Calculated properties

As4BaCo4La (P4/mmm) was studied in r²SCAN, where its E_f equals -0.7 eV/atom.
Within r²SCAN, B4Rh4Sm (P42/nmc) is found to have a Drude plasma frequency of 3.67 eV, a v_F,rms of 3.51 ×10⁵ m/s, a bulk resistivity × electron mean free path of 14.1 ×10⁻¹⁶ Ω m², a smallest principal plasma frequency of 2.82 eV, a highest plasma frequency ω_p in any direction of 4.02 eV and a ρλ product along the best axis of 12.2 ×10⁻¹⁶ Ω m².
Within r²SCAN, HfS6Zr3 (C2/m) is found to have a bare Drude plasma energy of 3.91 eV, an unscreened plasma energy (minimum over polarisation directions) of 3.14 eV, a lowest plasmon frequency of 20.17 eV, a plasmonic FOM (−Re ε/Im ε) at 633 nm of 0.31, a solar absorptance of an opaque sample of 55 % and a daylight transmittance of a 10 nm film of 63 %.
Within r2SCAN+rVV10 shifted to the HSE06 gap, ZnPtCl6 (C2) is found to have a refractive index n for 589 nm light polarised almost normal to the a–b plane of 2.14, a RI at 589 nm (vibration direction 8° from a) of 2.21 and a refractive index along the b axis at 589 nm of 2.22.
Within r2SCAN+rVV10, Bi4Zr (I-42m) is found to have an optical reflectivity R at 450 nm of 58 %, an optical reflectivity R at 550 nm of 59 %, an optical reflectivity R at 633 nm of 62 % and an optical reflectivity R at 650 nm of 62 %.
Na3TaSe3S (R3m) was studied in r2SCAN+rVV10 shifted to the HSE06 gap, where its direct absorption onset at α = 1 μm⁻¹ equals 3.86 eV, its theoretical onset–gap separation (E_onset − E_gap) equals 0.16 eV, its direct absorption onset at α = 10 μm⁻¹ equals 3.87 eV, its α at 589 nm (direct transitions only) equals 0.00 per μm and its maximum theoretical PV efficiency for a 0.5-micrometer-thick absorber (direct absorption only) equals 0.1 %.
C12H13NO (P21) was studied in r2SCAN+rVV10 shifted to the HSE06 gap, where its long-wavelength index of refraction equals 1.84, its high-frequency dielectric constant equals 3.38, its n(589 nm) equals 1.94, its zero-frequency electronic birefringence Δn(0) equals 0.359, its Δn at 589 nm equals 0.444 and its Abbe number V_d equals 7.8.
Within r²SCAN, Ba2Ge3In (Cm) is found to have a shear modulus of 28.6 GPa, an E of 70.4 GPa, a negative ratio of transverse to axial strain of 0.23, a mass density of 5.63 g/cm3, an inverse volume compressibility of 42.9 GPa and an elastic anisotropy index Aᵁ of 0.89.